Compound & Space group & Theory & Result \\
\hline
Mn$_6$FePt & #123 & r²SCAN & Fe-site μ$_{spin}$ magnitude (incl. SOC) 2.67 μ_B; net spin moment μ$_S$ from a spin-orbit calculation 9.83 μB per formula unit \\
K$_3$TlMn$_2$Br$_8$ & #164 & r2SCAN+U+rVV10 & Mn-site μ$_{spin}$ magnitude (incl. SOC) 4.36 μ_B \\
CdPa2NpO8 & I-4m2 & r²SCAN & Np-site μ$_{spin}$ magnitude (incl. SOC) 2.51 μ_B \\
FeAt3O9 & P63 & r²SCAN & Fe-site μ$_{spin}$ magnitude (incl. SOC) 3.87 μ_B \\
Pu2ClF4 & R-3m & r2SCAN+U & Pu-site μ$_{spin}$ magnitude (incl. SOC) 4.68 μ_B; net spin moment μ$_S$ from a spin-orbit calculation 10.71 μB per formula unit \\
CrTi3Sb2(PO4)6 & P1 & r2SCAN+U & Cr-site μ$_{spin}$ magnitude (incl. SOC) 2.35 μ_B; net spin moment μ$_S$ from a spin-orbit calculation 1.98 μB per formula unit \\
ScCoNiSn & #216 & r²SCAN & Co-site μ$_{spin}$ magnitude (incl. SOC) 1.58 μ_B; Ni-site μ$_{spin}$ magnitude (incl. SOC) 0.57 μ_B; net spin moment μ$_S$ from a spin-orbit calculation 1.97 μB per formula unit \\
RbMgNpBr$_6$ & #163 & r2SCAN+rVV10 & Np-site μ$_{spin}$ magnitude (incl. SOC) 3.63 μ_B; net spin moment μ$_S$ from a spin-orbit calculation 3.88 μB per formula unit \\
ScHf$_2$Co$_2$ & #127 & r²SCAN & Co-site μ$_{spin}$ magnitude (incl. SOC) 1.06 μ_B \\
HfCoRhSn & #216 & r²SCAN & Co-site μ$_{spin}$ magnitude (incl. SOC) 1.65 μ_B; Rh-site μ$_{spin}$ magnitude (incl. SOC) 0.40 μ_B; net spin moment μ$_S$ from a spin-orbit calculation 2.00 μB per formula unit \\
BaRhSbO$_6$ & #149 & r²SCAN & Rh-site μ$_{spin}$ magnitude (incl. SOC) 0.91 μ_B \\
VPd$_4$Pt$_3$ & #71 & r²SCAN & V-site μ$_{spin}$ magnitude (incl. SOC) 1.34 μ_B \\
LiBaPaSe$_3$ & #11 & r2SCAN+rVV10 & Pa-site μ$_{spin}$ magnitude (incl. SOC) 1.21 μ_B; net spin moment μ$_S$ from a spin-orbit calculation 1.86 μB per formula unit \\
WMoCr14 & P4/mmm & r²SCAN & W-site μ$_{spin}$ magnitude (incl. SOC) 0.83 μ_B; Mo-site μ$_{spin}$ magnitude (incl. SOC) 1.03 μ_B; net spin moment μ$_S$ from a spin-orbit calculation 0.14 μB per formula unit \\
TlUBr$_4$ & #15 & r2SCAN+U & U-site μ$_{spin}$ magnitude (incl. SOC) 2.59 μ_B; net spin moment μ$_S$ from a spin-orbit calculation 2.91 μB per formula unit \\
La$_2$RhPt$_3$Si$_4$ & #115 & r²SCAN & Rh-site μ$_{spin}$ magnitude (incl. SOC) 0.18 μ_B; net spin moment μ$_S$ from a spin-orbit calculation 0.28 μB per formula unit \\
Na$_2$Ag$_2$PaTe$_4$ & #12 & r2SCAN+rVV10 & Pa-site μ$_{spin}$ magnitude (incl. SOC) 0.97 μ_B \\
Co$_3$TeI$_7$ & #1 & r2SCAN+U+rVV10 & Co-site μ$_{spin}$ magnitude (incl. SOC) 2.51 μ_B \\
Tl3NpS3 & P21/m & r2SCAN+rVV10 & Np-site μ$_{spin}$ magnitude (incl. SOC) 3.34 μ_B \\
FeAuF$_6$ & #148 & r2SCAN+U & Fe-site μ$_{spin}$ magnitude (incl. SOC) 4.00 μ_B; Au-site μ$_{spin}$ magnitude (incl. SOC) 0.96 μ_B; net spin moment μ$_S$ from a spin-orbit calculation 3.06 μB per formula unit \\
CoAs2Te2O10 & P-1 & r2SCAN+U & Co-site μ$_{spin}$ magnitude (incl. SOC) 2.59 μ_B \\
Rb$_2$LaNpTe$_4$ & #10 & r2SCAN+rVV10 & Np-site μ$_{spin}$ magnitude (incl. SOC) 3.71 μ_B \\
Cu$_6$ScO$_8$I & #225 & r²SCAN & Cu-site μ$_{spin}$ magnitude (incl. SOC) 0.45 μ_B; net spin moment μ$_S$ from a spin-orbit calculation 3.99 μB per formula unit \\
RbPbTiCl6 & P1 & r2SCAN+U+rVV10 & Ti-site μ$_{spin}$ magnitude (incl. SOC) 0.81 μ_B; net spin moment μ$_S$ from a spin-orbit calculation 1.00 μB per formula unit \\